Calculated properties

According to DD-r2SCAN, As incorporated on the Si sublattice (As_Si) in alpha-quartz SiO2 (total magnetic moment 1 μB for q = 0 and 0 μB for q = -1) (remark: one charge is never the lowest (negative U)) has a mass-weighted displacement ΔQ between the charge states (0/-1) of 3.17 amu^½ Å and a largest displacement of an atom between the charge states (0/-1) of 0.24 Å. According to rev-vdW-DF2, the reaction BN* → B* + N* on Al-terminated Al3Ta(110) (remark: not checked against measurements) has a reaction energy (each species adsorbed separately) of 1.45 eV.